| crystal | space group | system | method | configurational energy (P63mc ordering taken as zero) [meV/atom] |
|---|---|---|---|---|
| ZrSiC2 | P3m1 | P3m1 order with 25% unlike pairs | PBEsol | -63.70 |